Ti6NiPd (Pm-3)
functional: r2SCAN meta-GGA
shear modulus: 44 GPa
Young's modulus: 120 GPa